- gas-phase dissociative ionization e⁻ + CoF(iPr-amd) → Co(iPr-amd)⁺ + F + 2 e⁻, iPr-amd: N,N'-diisopropylacetamidinato: ωB97M-V//ωB97X-D3(BJ) (remark: not checked against measurements) thermodynamic threshold (T = 0 K) 11.48 eV
- gaseous InOI, name: iodooxoindium: G0W0@ωB97X-D3(BJ)//ωB97X-D3(BJ) (remark: not checked against measurements) binding energy of the occupied level numbered 2 from the HOMO, degenerate sets counted once 10.8 eV, binding energy of the occupied level numbered 3 from the HOMO, degenerate sets counted once 11.1 eV, binding energy of the occupied level numbered 4 from the HOMO, degenerate sets counted once 13.6 eV, binding energy of the occupied level numbered 5 from the HOMO, degenerate sets counted once 21.9 eV, binding energy of the occupied level numbered 6 from the HOMO, degenerate sets counted once 23.8 eV, binding energy of the occupied level numbered 7 from the HOMO, degenerate sets counted once 25.8 eV
- bare NiSi(010), in the setting Pnma, whose b is the shortest axis, Cl atom (in Cl3Nb; bonded to Nb, and to Si of the surface; Cl-Nb 2.54 Å, Cl-surface Si 2.28 Å) of reacted NbCl5 (split into Cl3Nb (on Ni and Si), Cl (on Si) and Cl (on Ni and Si)), coverage 0.89 per nm²: RPBE ΔSCF on r2SCAN+rVV10 geometries (remark: not checked against measurements; the thin slab distorts; the surface is metastable, as it has a lower form; other products may be lower) ΔEB(Cl 2p3/2) + Φ(adsorbate-free surface), relative to the average over 5 Cl bonded to Nb in gaseous NbCl5 -2.30 eV
- interstitial boron just below the rhodium (110) surface, 1.6 B atoms/nm², most stable site up to 2.15 Å deep: rev-vdW-DF2 (remark: a host atom moved far off its site) height h of B above the top atoms of the bare surface -0.50 angstrom, shortest B–Rh distance 1.96 angstrom, Bader charge on B 0.36 e
- Co at one N site 4.3 Å deep in the TiN(100) slab: r2SCAN+rVV10 on rescaled rev-vdW-DF2 geometries (remark: the same calculation in rev-vdW-DF2 missed its lab check on pure metals; a lower state may have been missed; a lower magnetic state may have been missed) substitution energy (Co taken from ferromagnetic solid Co, N returned to gaseous NH3 minus 3/2 H2) 5.31 eV
- near-interface O_C in SiO2/4H-SiC (polar faces), 0.1 Å into the amorphous SiO2 from interface 2, the C face, (000-1), of 4H-SiC against SiO2, at a site bonded to 4 Si, Fermi level at the VBM of 4H-SiC, against O2 molecules and graphite: HISS (remark: one site in one model; not checked against measurements) defect formation energy E_f for q = +2 -4.50 eV, defect formation energy E_f for q = +1 -2.53 eV, defect formation energy E_f for q = 0 -0.39 eV
- interstitial Ag atom in organosilicate glass (SiCOH) with CH3:Si = 1:1, charge +2, mean over cells' lowest sites: r2SCAN (remark: the glass is a bond-switching model) Bader charge of Ag 0.89 e, total magnetisation 1 Bohr magnetons
- the aqueous equilibrium [Te(C4H3O6)(OH)4]⁻ ⇌ [Te(C4H2O6)(OH)4]²⁻ + H⁺, ligand, in any protonation state: L-tartrate: ωB97M-V/SMD//B3LYP-D4 with 12 explicit outer waters plus a DLPNO-CCSD(T) correction found without them (remark: the same calculation in ωB97M-V/SMD missed its lab check; the method's mean absolute error on like measurements is 1.9 log units) dissociation constant (pKa, 25 °C) 0.8
- Ge(100)-2×1 with each dimer capped by one OH and one H and all OH aligned along one side of the row, etch step (*Ge)2(*GeH)Ge(OH) + HBr(g) → (*Ge)(*GeH)GeBr(OH) + *GeH (HBr breaking the Ge-Ge back bond), at the Ge that starts bonded to O at 1.80, Ge at 2.44, Ge at 2.45 and Ge at 2.52 Å, whose 2.44 Å bond breaks, 1.28 nm² cell: HSE06-D3(BJ)//r2SCAN+rVV10 (remark: its k-points omit Γ, so the gap may be too wide) theoretical band gap of the thin slab before the reaction step, including surface states 1.77 eV, highest occupied orbital energy of the initial slab on the absolute vacuum scale -5.32 eV, vacuum-referenced lowest unoccupied eigenvalue of the slab prior to the step -3.55 eV, theoretical band gap Eg of the thin slab after reaction (surface states included, any gas-phase product removed) 1.79 eV, E_HOMO − E_vac of the slab (after the step, any gaseous product desorbed) -5.64 eV, vacuum-referenced energy of the slab's lowest unoccupied state after reaction and desorption of any volatile product -3.84 eV
- Cu(iPr-amd) + Cl → Cu(CH3CH(CH3)NC(CH2)NCH(CH3)CH3) + HCl in the gas phase, iPr-amd: N,N'-diisopropylacetamidinate: ωB97M-V//ωB97X-D3(BJ) quantum tunnelling correction factor at 100 °C from the Eckart model for the highest transition state 1, quantum tunnelling correction factor at 200 °C from the Eckart model for the highest transition state 1, quantum tunnelling correction factor at 300 °C from the Eckart model for the highest transition state 1, quantum tunnelling correction factor at 400 °C from the Eckart model for the highest transition state 1
- one Re atom on suspended single-layer 1T-PtS2 with a closest-spaced pair of V_S, one per face: r2SCAN+rVV10 (remark: not checked against measurements; may not be converged; the empty opening is metastable; a lower state that displaces an atom of the sheet isn't counted) Eb for penetration through the sheet, from the most stable site 1.40 eV
- indium gallium zinc oxide (InGaZnO4) (P2/m), Zn_Ga–Hf_In, Ga and Zn ordered in rows, charge +1, spin 1/2, on the In site with 6 O at a mean 2.19 Å, about Cs symmetry, nucleus: O with 1 Ga at 1.94 Å and 2 Zn at 2.05 Å, with the most spin: DD-PBE0 on HSE06 geometries isotropic part of the ¹⁷O hyperfine tensor -54.5 MHz, uniaxial hyperfine constant b of the oxygen-17 nucleus (A∥ = a + 2b) -125 MHz, e²qQ/h for ¹⁷O -12.8 MHz, N↑ − N↓ in the atom's Voronoi cell 0.824 electrons
- layered hexagonal (held flat) ZnO with Na on 4.17% of the cation sites and Ga on 4.17% of the cation sites, stress-free, one quasi-random Zn44Na2Ga2O48 cell: r2SCAN+rVV10 unit-cell volume per cation site 22.50 Å³, unit-cell c/a ratio 1.294
- non-crystalline In–Ga–Zn oxide with [In]:[Ga]:[Zn] = 1:4:1, O atom (bonded to 2 In and 1 Ga; 3.76 Å from the defect) at an O vacancy (charge +2; the missing O was bonded to 2 Ga and 1 Zn; nearest metals Ga at 1.9 Å, Zn at 2.1 Å, Ga at 2.6 Å, Ga at 3.4 Å and Ga at 3.4 Å): LAK on r2SCAN geometries (remark: such values missed their lab check; a learned potential made the glass; includes a lasting rearrangement of the glass) C_Q (e²qQ/h) of ¹⁷O 4.74 MHz
- CoCl2(10-14) plus one CoCl2 unit, reaction Co* + 2 Cl* + PEt3(g) → CoCl2(PEt3)(g) at the added Co atom (originally bonded to 4 Cl), 1.49 nm² cell: r2SCAN+rVV10 (remark: not checked against measurements; another spin state is close in energy) total reaction energy per atom removed -0.25 eV
- a-InGaO (In:Ga = 1:1), In atom (with a share of the trapped electrons; neighbours O at 2.12, 2.20, 2.25, 2.40 and 2.59 Å; nearest metal In at 2.70 Å; 2.92 Å from the defect) at interstitial H (charge -1; as a hydroxyl; nearest metals Ga at 2.3 Å, Ga at 2.6 Å, In at 2.6 Å, In at 2.9 Å and Ga at 3.1 Å): r2SCAN (remark: such values missed their lab check, which had only other elements; a learned potential made the glass; metals trap two of the electrons, and in HSE06 such forms are almost never as stable as charge +1; includes a lasting rearrangement of the glass) quadrupole coupling constant C_Q of ¹¹⁵In -301 MHz, asymmetry parameter of the nuclear quadrupole interaction 0.18
- the reaction Co(CO)3(NO)* → Co(CO)2(NO)* + CO* on Co/Si-terminated CoSi2(110): harmonic transition-state theory on optB88-vdW//rev-vdW-DF2 (remark: the same calculation in rev-vdW-DF2 missed its lab check on barriers; the barrier may be far too high, as the path may not begin at the reactant's lowest pose; it probably has a faster way to split; the saddle is mainly another motion than the bond's breaking) log10 of the backward rate constant in site⁻¹ s⁻¹ at 300 °C and unit coverages 1.5, log10 of the reactive sticking coefficient at 300 °C 0.0
- stibnite Sb2S3 (Pnma), H_i: DD-RSH-CAM nearest-neighbor H-S distance (charge state +1) 1.34 angstrom, nearest-neighbor H-Sb distance (charge state -1) 1.74 angstrom
- V_N–F pair near the Si3N4/Al0.25Ga0.75N heterointerface on the polar faces, 1.4 Å into the Al0.25Ga0.75N from interface 1, the metal face, (0001), of Al0.25Ga0.75N against Si3N4: r2SCAN (remark: one site in one model; not checked against measurements) energy change upon passivation, with atoms supplied by or released as F2 molecules and the Fermi energy at the center of the Al0.25Ga0.75N bandgap (negative when exothermic) -4.15 eV, reaction energy for defect + HF → passivated defect + 1/2 H2 (negative if exothermic), Fermi level at midgap of Al0.25Ga0.75N -1.33 eV
- V_In–3H complex near the interface of a-HfO2 on a-In2O3, 3.0 Å into the amorphous In2O3 from interface 1: TASK (remark: one site in one model; a metastable level in HSE06; the glass itself may hold the carrier; includes a wider rearrangement of the stack; an unsure charge correction; the same calculation in HSE06 missed its lab check) thermodynamic charge-state transition energy (+6/+4) measured from the valence band top of amorphous In2O3 0.99 eV
- protonolysis channel of the gas-phase Al(CH3)2Cl + CH3C(O)OH reaction leading to Al(CH3C(O)O)(CH3)2 + HCl: transition-state theory with Eckart tunneling on PBE0-D3(BJ)//ωB97X-D3(BJ) (remark: the same calculation in ωB97M-V missed its lab check on rates; overstated, as the saddle lies below the reactants) log₁₀[k∞(100 °C)/(cm³ molec⁻¹ s⁻¹)] -12.3, log₁₀[k∞(200 °C)/(cm³ molec⁻¹ s⁻¹)] -12.8, log₁₀[k∞(300 °C)/(cm³ molec⁻¹ s⁻¹)] -13.0, log₁₀[k∞(400 °C)/(cm³ molec⁻¹ s⁻¹)] -13.2
- clean Si(001)-2×1, band of the antisymmetric Si-C stretch of C bonded to four Si (mixed with the bend of SiH bonded to C and two Si; skeletal bend at C bonded to four Si; one mode per cell) at the reacting site after the step SiH2Cl2(g) → SiHCl2* + H* (at the two atoms of one dimer (bare Si and bare C)), 2.4 nm² cell: rev-vdW-DF2 (remark: the product may have lower forms; less sure, as it couples to atoms that were held) band position (harmonic approximation) 611 cm^-1
- the gas-phase ligand exchange Co(acac)2 + SiH2I2 → Co(acac)I + SiH2IOC(CH3)(CHC(CH3)(O)), acac: acetylacetonate: ωB97X-D3(BJ) transition-state entropy at 298 K and 1 bar (relative to the separated reactants, quartet path, step 1 of 2) -181.8 J/(mol K), zero-point contribution to the transition-state enthalpy (relative to the separated reactants, quartet path, step 1 of 2) 3.1 kJ/mol
- the gas-phase protolysis WBr5 + H2O2 → W(OOH)Br4 + HBr: PW6B95-D3(BJ)//ωB97X-D3(BJ) (remark: the same calculation in ωB97M-V missed its lab check on activation energies; strong spin-orbit coupling is left out) activation enthalpy at 298 K relative to the separated reactants on the doublet surface 18.4 kJ/mol
- reaction SiH3CH3* → SiH2CH3* + H* on Si-terminated PtSi(011) (axes b < a < c) precovered with 15.8 Si per nm², 1.58 nm² cell: r2SCAN+rVV10//rev-vdW-DF2 (remark: the same calculation in rev-vdW-DF2 missed its lab check on clean surfaces' barriers; the surface itself rearranges; the layer rearranges into a lower form than its reference; an adsorbed state may be short-lived; the search may have missed a lower arrangement of the layer) ETS − E(separately adsorbed products) 1.93 eV
- Ru substituting for W at the coincidence interface of tetragonal WSi2(110) with Si-terminated 3C-SiC(111), one solute atom per 0.71 nm², matched at 4:9 surface cells, rotated by 0.2°, SiC strained by -1.7% and -2.5%: RPBE (remark: the same calculation in r2SCAN missed its lab check; an idealized interface, with no sites tried inside the SiC) Rice-Wang ΔW_sep per solute, solute retained on the cleaved WSi2 surface (< 0 embrittling) -0.15 eV
- Pca2_1 ZrO2 (011) slab in vacuum (8 cation layers), polar axis c, at -1.5% biaxial strain, bare: r2SCAN on r2SCAN+rVV10 geometries (remark: not checked against measurements; it may have no barrier to the lower form; only metastable) E_vac(P+ face) − E_vac(P− face) -1.77 eV
- reaction Ni(iPr-dad)2* → Ni(CH3CH(CH3)NCHCHNC(CH3)CH3)(iPr-dad)* + H* on Al/Ni-terminated NiAl(110) precovered with 0.6 iPr-dad per nm², 1.64 nm² cell, iPr-dad: 1,4-diisopropyl-1,4-diazabutadiene: harmonic transition-state theory on optB88-vdW//rev-vdW-DF2 (remark: the same calculation in rev-vdW-DF2 missed its lab check on clean surfaces' barriers; any barrier to entering the layer is left out; may be too fast, as any rise to the separated fragments isn't counted) log10 of the reactive sticking coefficient at 300 °C, neglecting site blocking by the layer -0.1
- w-AlN(0001) parallel-plate capacitor (HfN(110) plates, shorted, V = 0), 8 cation planes thick, rock-salt HfN strained to fit the film, abrupt single-domain model: RPBE on r2SCAN+rVV10 geometries (remark: not checked against measurements) out-of-plane internal field E_int in the film (positive if parallel to the polarization) -5.8 MV/cm
- clean, dimerized Si0.5Ge0.5(100) with p(2x2) dimer buckling, surface Ge atom (bonded to 3 Si, and to Hf of the adsorbate; 0.2 Å below the adsorbate-free surface's top heavy atom) beside reacted HfCp(NMe2)3 (split into C9H17HfN2 (on Ge) and C2H6N (on Si)), coverage 0.82 per nm²: r2SCAN ΔSCF on r2SCAN+rVV10 geometries (remark: its lab check passed, but had no case like this; one random arrangement of the alloy; a 3p hole stands in for the 3d one; other products may be lower) binding energy Eb of the germanium 3d5/2 level with respect to the vacuum level of the surface without adsorbates (calibrated to one measured line) 33.52 eV, Ge 3d5/2 CLS relative to the substrate component -0.40 eV, initial-state contribution to the Ge 3d5/2 core-level shift relative to the substrate peak -0.41 eV, final-state contribution to the Ge 3d5/2 core-level shift relative to the substrate peak 0.01 eV
- alpha-quartz SiO2 (P3221), O_i–Zr_Si, in its lowest form at each charge: r2SCAN (remark: not checked against measurements) charge-state transition level (2-/-) referenced to the VBM 3.35 eV
- 4H-SiC (P63mc), F_i–Mg_Si, 4H polytype, charge +1, C1 but nearly Cs symmetry, local vibrational mode: the 3rd highest of 5, mostly of atoms other than the defect's F and Mg, in a phonon gap: r2SCAN (remark: its lab check passed, but had no case like this; the ground state's spin is unsure) change in harmonic vibrational wavenumber when magnesium-26 replaces magnesium-24 in the defect center -1.1 cm^-1